Simulation summary

Compound & Space group & System & Theory & Result \\
\hline
Ga2CS & I-42d & on the lattice of Al2CS & DFT (r2SCAN) & hole effective mass (harmonic mean over directions) 0.351 m0; G$_{Hill}$ 74.67 GPa; Young's modulus (Voigt–Reuss–Hill average) 189.8 GPa; stiffness matrix element C44 103.2 GPa; polycrystalline shear wave velocity 3.856 km s⁻¹ \\
inverse spinel Mg$_2$TiO$_4$ & Imma & - & DFT-PBEsol & longest Ti–X distance (X = first-shell neighbor) 1.999 Å \\